First-principles data

stibnite Sb2S3 (Pnma)
functional: rVV10
lowest optical-branch frequency at the BZ center (negative for an imaginary mode): 19.59 1/cm

ordered Zn0.5Cd0.25Hg0.25S0.75Se0.25 (Pm), -1.2% biaxial strain in the (001) plane
functional: DFT-HSE06
lowest optical-branch frequency at the BZ center (negative for an imaginary mode): 29.93 1/cm

Zr3N2 (R-3m), +2.4% uniaxial strain along [1-100], other dimensions held
functional: PET-MAD-S 1.6 (machine-learned potential)
lowest optical-branch frequency at the BZ center (negative for an imaginary mode): 111.1 1/cm

Zr2TiCu (P4/mmm)
functional: SevenNet-0 (machine-learned potential)
remark: doubtful: it relaxed to a cell whose proportions differ from the given one's by over 8%
lowest optical-branch frequency at the BZ center (negative for an imaginary mode): 95.32 1/cm

AlCu (P6/mmm)
functional: DFT-HSE06
lowest optical-branch frequency at the BZ center (negative for an imaginary mode): 66.22 1/cm

ZrNbMoP3 (R3)
functional: DFT-HSE06
lowest optical-branch frequency at the BZ center (negative for an imaginary mode): 191.7 1/cm

stannic fluoride (I-43m), at 6 GPa
functional: PET-OMat-S+D3(BJ) (machine-learned potential)
lowest optical-branch frequency at the BZ center (negative for an imaginary mode): -127.4 1/cm

AlB2 (P6/mmm), -1% uniaxial strain along [0001]
functional: HISS
lowest optical-branch frequency at the BZ center (negative for an imaginary mode): 326.3 1/cm

Hf3C2O (P-3m1)
functional: DFT-HSE06
lowest optical-branch frequency at the BZ center (negative for an imaginary mode): 95.37 1/cm

YSH (P6_3/mmc), +1% biaxial strain in the (11-20) plane
functional: DFT-PBEsol
lowest optical-branch frequency at the BZ center (negative for an imaginary mode): 125.7 1/cm

RbNaMgO2 (C2/c)
functional: r²SCAN+D3(BJ)
lowest optical-branch frequency at the BZ center (negative for an imaginary mode): 64.38 1/cm
mean electronic dielectric constant ε∞: 2.839
zero-frequency electronic refractive index (directional average): 1.685

PtTe (R-3m)
functional: rVV10
lowest optical-branch frequency at the BZ center (negative for an imaginary mode): 79.99 1/cm